Simulation summary

We ran PET-OMat-S (machine-learned potential) on the (0001) Ag3InGa3 surface in P63/mmc (film 11.9 angstroms in thickness) and found that its surface formation energy is 0.4 J/m².
We ran r²SCAN on the (11-20) Li2HCl surface in R-3m (film 11.6 angstroms in thickness) and found that its surface formation energy is 0.3 J/m².
We ran GGA-PBEsol on the (1 1 0) MgPtPdAl surface in F-43m (film 4.4 angstroms in thickness) and found that its surface formation energy is 1.3 J/m².
We ran rev-vdW-DF2 on the (1 0 0) Pd8SnAs2 surface in P-1 (film 13.4 angstroms in thickness) (remark: doubtful: it includes the strain energy of another functional's geometry) and found that its surface formation energy is 1.3 J/m².
We ran PET-MAD-S 1.6 (machine-learned potential) on the (0 1 0) Au3InAl surface in P21/m (film 8.5 angstroms in thickness) and found that its surface formation energy is 0.8 J/m².
When the (10-10) surface of Sc3IrRh2Sn3 in P-62m (6.4 Å film) is calculated with TM (remark: doubtful: it includes the strain energy of another functional's geometry), the surface formation energy is 1.8 J/m².
When the (0 0 1) WIr3 surface in Pmmn (film 9.6 angstroms in thickness) is calculated with r²SCAN, the surface formation energy is 3.0 J/m².
We ran GGA-PBEsol on the (1 1 0) CuGeP2 surface in I-42d (film 5.6 angstroms in thickness) and found that its surface formation energy is 1.0 J/m².
When the (1 1 0) Ti3TaNb surface in C2/m (film 9.6 angstroms in thickness) is calculated with HISS (remark: doubtful: it includes the strain energy of another functional's geometry), the surface formation energy is 2.4 J/m².
When the (1 1 0) TaCoAl2 surface in P4/mmm (film 8.0 angstroms in thickness) is calculated with HSE (remark: doubtful: it includes the strain energy of another functional's geometry), the surface formation energy is 1.7 J/m².
We ran r²SCAN+SOC on the (110) surface of AuGeP2 in I-42d (7.8 Å film) (remark: doubtful: it includes the strain energy of another functional's geometry) and found that its surface formation energy is 0.6 J/m².
When the (11-20) V3Mo2 surface in R-3m (film 4.2 angstroms in thickness) is calculated with HISS (remark: doubtful: it includes the strain energy of another functional's geometry), the surface formation energy is 3.1 J/m².
When the (010) surface of W3Ag in Immm (4.4 Å film) is calculated with GGA-PBEsol, the surface formation energy is 2.4 J/m².
We ran HSE12s on the (10-11) VMo6 surface in R-3m (film 3.7 angstroms in thickness) (remark: doubtful: it includes the strain energy of another functional's geometry) and found that its surface formation energy is 3.3 J/m².
When the (10-11) Y4Rh2Au surface in R-3m (film 8.2 angstroms in thickness) is calculated with r²SCAN, the surface formation energy is 1.1 J/m².
When the (0001) Co3PtNi3 surface in P63/m (film 10.2 angstroms in thickness) is calculated with HSEsol (remark: doubtful: it includes the strain energy of another functional's geometry), the surface formation energy is 1.7 J/m².
We ran r²SCAN+SOC on the (1 1 0) half-Heusler TiIrAs surface in F-43m (film 6.2 angstroms in thickness) and found that its surface formation energy is 1.9 J/m².
When the (1 0 0) Hg2SiS4 surface in I-42m (film 8.7 angstroms in thickness) is calculated with HSEsol (remark: doubtful: it includes the strain energy of another functional's geometry), the surface formation energy is 0.2 J/m².
We ran MACE-MPA-0 (machine-learned potential) on the (1 1 0) ScCrO4 surface in I41/amd (film 4.8 angstroms in thickness) and found that its surface formation energy is 0.6 J/m².
We ran HSE on the (11-20) BaCu surface in R-3m (film 6.6 angstroms in thickness) (remark: doubtful: it includes the strain energy of another functional's geometry) and found that its surface formation energy is 0.5 J/m².
We ran PET-OMat-S (machine-learned potential) on the (100) surface of NbAsO5 in P4/n (16.5 Å film) and found that its surface formation energy is 0.9 J/m².
When the (101) surface of V2Pt3Zn in P4/mmm (10.6 Å film) is calculated with GGA-PBEsol, the surface formation energy is 2.6 J/m².
When the (11-20) YNi4GaAl2 surface in R-3m (film 4.0 angstroms in thickness) is calculated with HSE (remark: doubtful: it includes the strain energy of another functional's geometry), the surface formation energy is 1.7 J/m².
When the (1 0 0) SrAgCu surface in I-4m2 (film 8.5 angstroms in thickness) is calculated with PET-MAD-S 1.6 (machine-learned potential), the surface formation energy is 0.8 J/m².